When the reaction S-H* + HfCl4 → S-HfCl3* + HCl (first ligand exchange) on zinc-blende ZnS(110), with one H2S for each top Zn, a third of them split into SH and H (1.22 nm² cell) is calculated with r2SCAN+rVV10, the length of the new Hf-S bond in the product is 2.52 Å.